DFT results

WC gives TiSiO4 (P-421m) (remark: doubtful: it includes the strain energy of another functional's geometry) an enthalpy of formation of -2.83 eV/atom.
AM05 gives eta-Cu2In an enthalpy of formation of 0.09 eV/atom. In the lab, it shows a formation enthalpy of -24 kJ/mol (η).
PBE+U predicts that CuFe11O17 (Cm) has an enthalpy of formation of -1.57 eV/atom.
GGA-PBEsol predicts that TiNbCo6 (P4/mmm) has an enthalpy of formation of -0.26 eV/atom.